Si monovacancy near the interface between SiO$_{2}$ and Si(111), 0.7 Å into the Si from interface 2, at a site bonded to 1 O + 3 Si
functional: hybrid DFT (HSE06)
remark: one site in one model; one charge is only metastable; a nearby site is lower; a lower state of another sort isn't counted; the defect moves or rebonds away from this site; this method missed its lab check
+2/+1 CTL with respect to the VBM of Si: -0.74 eV
thermodynamic transition level (+2/+1), energy below the conduction band minimum of Si: 1.86 eV
+2/+1 trap level above the valence band edge of amorphous SiO$_{2}$: 2.91 eV
CTL (+2/+1) depth below the a-SiO$_{2}$ CBM: 4.56 eV

amorphous In-Ga-Zn oxide (In:Ga:Zn = 3:1:1), Zn atom (bonded to 4 O; 3.49 Å from the defect) at interstitial H (charge -1; as H on metal; nearest metals Zn at 1.6 Å, In at 1.9 Å, In at 2.3 Å, Zn at 3.0 Å and Zn at 3.5 Å)
functional: LAK on r2SCAN geometries
remark: such values missed their lab check; a learned potential made the glass; usually not the lowest form at this charge
⁶⁷Zn NQCC (C_Q): -15.9 MHz

bare monoclinic ZrO2(-111), surface Zr atom (bonded to 6 O, and to O of the adsorbate; 1.2 Å below the adsorbate-free surface's top heavy atom) beside reacted SiMe3(OH) (split into C3H9OSi (on Zr) and H (on O)), coverage 0.75 per nm²
functional: r2SCAN ΔSCF on r2SCAN+rVV10 geometries
remark: its lab check passed, but had no case like this; other products may be lower; less sure for a transition metal in a compound
Zr 3d5/2 binding energy shift relative to the substrate peak: -0.23 eV
initial-state term of ΔE$_{B}$(Zr 3d5/2) relative to the substrate line: -0.36 eV
final-state contribution to the Zr 3d5/2 core-level shift relative to the substrate peak: 0.13 eV

zinc-blende ZnSe (F-43m), Ge on Zn's site, charge +2, no free-carrier scattering, 1e20 defects/cm³
functional: PBEsol (partly with r2SCAN force constants) + T-matrix and Boltzmann transport
remark: the same calculation in r2SCAN missed its lab check on dopants that give free carriers; the defect's scattering is probably a little low; the change in the bonds probably reaches beyond the atoms calculated
mode-averaged phonon-defect scattering rate at 0.5 THz with only the interatomic force constants (IFCs) perturbed: 0.021 ns⁻¹
mode-averaged phonon-defect scattering rate at 1 THz with only the interatomic force constants (IFCs) perturbed: 0.38 ns⁻¹
mode-averaged phonon-defect scattering rate at 1.5 THz with only the interatomic force constants (IFCs) perturbed: 9.2 ns⁻¹
mode-averaged phonon-defect scattering rate at 2 THz with only the interatomic force constants (IFCs) perturbed: 60 ns⁻¹
mode-averaged phonon-defect scattering rate at 3 THz with only the interatomic force constants (IFCs) perturbed: 33 ns⁻¹

gas-phase ion-pair formation e⁻ + ScCl2(OSiMe3) → ScCl(OSiMe3)⁺ (rearranged) + Cl⁻ + e⁻
functional: CCSD(T)//ωB97X-D3(BJ)
remark: not checked against measurements
E$_{th}$ (thermochemical, 0 K): 7.85 eV

the reaction Al(CH3)2* → Al(CH3)* + CH3* on Al/Cu-terminated θ-CuAl2(101)
functional: rev-vdW-DF2
remark: this method puts whole depositions too far uphill
ΔE of reaction with adsorbates at infinite separation: -0.08 eV

amorphous SiO2 with 4.1 OH per nm², reaction (O)2GaMe* + H2O → (O)2Ga(OH)* + CH4 (co-reactant's ligand exchange; following O-H* + GaMe3 → O-GaMe2* + CH4 and then O-H* + O-GaMe2* → (O)2GaMe* + CH4; the grafted Ga is bonded to two O of the surface), 1.45 nm² cell
functional: rev-vdW-DF2//r2SCAN+rVV10
remark: not checked against measurements; one patch of a glass that a learned potential made
reactant adsorption energy (negative if bound): -0.99 eV
final-state energy with the by-product desorbed, referenced to the isolated reactants: -0.54 eV
ΔE (separated reactants → adsorbed products, before desorption): -0.67 eV
ΔE$_{des}$ (gaseous product): 0.13 eV

an O vacancy in amorphous Ga-Zn oxide (Ga:Zn = 5:1)
functional: DD-PBE0
remark: a learned potential made the glass; not checked against measurements
spread (σ) between samples of the ε(+2/0) level, each charge at its own most stable site: 0.12 eV

short-circuited Ru(0001)/Pca2_1-HfO$_{2}$(111)/Ru(0001) heterostructure, 6 cation planes thick, hcp Ru strained to fit the film, abrupt single-domain model, polarization counted from cubic fluorite, with 1/2 H added for each outermost cation at its top interface, polarized away from the top interface
functional: r2SCAN+rVV10
remark: not checked against measurements
top-interface CBO shift from the stoichiometric-interface value: 0.15 eV

reaction Mo(CH2CHCH2)Cp(CO)2* → Mo(cyclo[CCHCHCHCH])(CH2CHCH2)(CO)2* + H* on Mo(321) precovered with 10.8 O per nm², 1.67 nm² cell
functional: optB88-vdW//rev-vdW-DF2
remark: the same calculation in rev-vdW-DF2 missed its lab check on clean surfaces' barriers; an adsorbed state may be short-lived; it may split as it lands; the barrier may be far too high, as the path may not begin at the reactant's lowest pose
forward activation barrier from the adsorbed reactant: 1.11 eV

PtAl$_{2}$ (Fm$\bar{3}$m), potassium diffusing by the vacancy mechanism, on Al's site, paired with a vacancy of Al
functional: optB86b-vdW on r2SCAN geometries
remark: the same calculation in r2SCAN missed its lab check
activation energy of diffusion at a fixed vacancy concentration: 0.22 eV

HfZrO4 (Pc), Pt on Hf's site, polar orthorhombic phase, Hf and Zr in alternate (001) planes, charge -3, spin 1/2, about C1 symmetry, nucleus: Zr with 7 O at 2.07 to 2.32 Å, 3.9 Å from the atom with the most spin
functional: PBEsol on HSE06 geometries
remark: this charge is never the stable one
spin density integrated over the atom's Voronoi cell: 0.012 electrons